DFT results

r2SCAN with semicore states run on amorphous Ga2O3, O atom (bonded to 4 Ga at 1.84 to 2.22 Å), defect-free, quenched sample 8 (remark: such values missed their lab check; a learned potential made the glass) finished: ¹⁷O quadrupole coupling C_Q (eQV_zz/h) = -3.36 MHz
LAK on r2SCAN geometries run on amorphous In-Ga-O with In:Ga = 2:1, O atom (bonded to 3 In at 2.07 to 2.20 Å), pristine, quenched model 4 (remark: such values missed their lab check; a learned potential made the glass) finished: ¹⁷O quadrupole coupling C_Q (eQV_zz/h) = 2.39 MHz
HSE06 on r2SCAN geometries run on amorphous In-Zn-O with In:Zn = 2:1, O atom (bonded to 3 In and 1 Zn; 3.12 Å from the defect) at an O vacancy holding one H (charge +1; as H on metal; the missing O was bonded to 3 In and 1 Zn; nearest metals In at 2.1 Å, In at 2.2 Å, In at 2.5 Å, Zn at 2.7 Å and In at 3.6 Å) (remark: such values missed their lab check; a learned potential made the glass; includes a lasting rearrangement of the glass) finished: ¹⁷O quadrupole coupling C_Q (eQV_zz/h) = -1.46 MHz
LAK on r2SCAN geometries run on amorphous phase of In-Ga-Zn-O with 2:1:2 cation stoichiometry, O atom (bonded to 2 In and 2 Zn; 3.94 Å from the defect) at interstitial H (charge -1; as a hydroxyl; nearest metals Zn at 2.3 Å, Zn at 2.4 Å, In at 2.4 Å, Zn at 2.5 Å and Ga at 3.3 Å) (remark: such values missed their lab check; a learned potential made the glass; it may ionize in a larger cell; metals trap two of the electrons, and in HSE06 such forms are almost never as stable as charge +1) finished: ¹⁷O quadrupole coupling C_Q (eQV_zz/h) = 2.03 MHz
HSE06 on r2SCAN geometries run on amorphous phase of In-Ga-Zn-O with 1:3:6 cation stoichiometry, O atom (bonded to 1 Ga and 3 Zn; 3.18 Å from the defect) at interstitial H (charge -1; as a hydroxyl; nearest metals Zn at 2.6 Å, Zn at 2.6 Å, Zn at 2.6 Å, Ga at 2.7 Å and Zn at 2.7 Å) (remark: such values missed their lab check; a learned potential made the glass; metals trap two of the electrons, and in HSE06 such forms are almost never as stable as charge +1; includes a lasting rearrangement of the glass; the sign means little, as η is near 1) finished: ¹⁷O quadrupole coupling C_Q (eQV_zz/h) = 3.71 MHz
LAK on r2SCAN geometries run on amorphous phase of In-Ga-Zn-O with 2:1:3 cation stoichiometry, O atom (bonded to 1 In, 1 Ga and 2 Zn; 2.81 Å from the defect) at an O vacancy with one H 3.7 Å away (charge +1; as H on metal; the missing O was bonded to 3 In and 2 Zn; the metals nearest to the vacant site are Zn at 2.2 Å, In at 2.2 Å, In at 2.3 Å, In at 2.5 Å and Zn at 2.5 Å) (remark: such values missed their lab check; a learned potential made the glass) finished: ¹⁷O quadrupole coupling C_Q (eQV_zz/h) = -2.17 MHz
r2SCAN run on amorphous In-Ga-Zn oxide (In:Ga:Zn = 3:2:1), O atom (bonded to 1 In, 1 Ga and 1 Zn; 3.78 Å from the defect) at an O vacancy with one H 3.5 Å away (charge -1; as H on metal; the missing O was bonded to 1 Ga and 3 Zn; the metals nearest to the vacant site are Zn at 1.5 Å, Ga at 1.7 Å, Zn at 2.0 Å, In at 3.3 Å and Ga at 3.5 Å) (remark: such values missed their lab check; a learned potential made the glass; metals trap two of the electrons, and in HSE06 such forms are almost never as stable as charge +1) finished: ¹⁷O quadrupole coupling C_Q (eQV_zz/h) = 5.38 MHz, electric field gradient asymmetry parameter = 0.41
LAK on r2SCAN geometries run on amorphous In-Zn-O with In:Zn = 1:3, O atom (bonded to 2 In and 2 Zn; 3.39 Å from the defect) at an O vacancy holding one H (charge +1; as H on metal; the missing O was bonded to 3 In and 1 Zn; nearest metals In at 2.0 Å, In at 2.3 Å, Zn at 2.6 Å, In at 2.7 Å and In at 3.6 Å) (remark: such values missed their lab check; a learned potential made the glass) finished: ¹⁷O quadrupole coupling C_Q (eQV_zz/h) = 2.52 MHz